DFT results

With DFT-PBE, we obtain for MgZn2Se3 (space group #156) a ΔHf of -0.88 eV/atom.